Computed values

Compound & Space group & Case & Method & Remark & Vacuum work function [eV] \\
\hline
Cu$_2$TiTe$_3$ & - & I substituting for Te (I$_{Te}$) (next to 3 Cu and 2 Ti) in a sheet, 8.33% I-doped & hybrid DFT (HSE06) & doubtful & 4.1 \\
Ba3Sr3Ca & P63/m & (0001) surface, 6.9 Å film & DFT (PBEsol) & - & 2.5 \\